DFT results

zinc-blende FeN (F-43m, No. 216), +0.5% (001) biaxial strain by GGA-PBE -> electronic density of states near the Fermi level (within about 0.2 eV) 0.654 states/eV per atom, average band velocity magnitude at EF 3.647 10⁵ m/s, strain energy per atom 0.336 meV atom⁻¹, mean in-plane stress σ∥ (positive = tensile) 1.202 GPa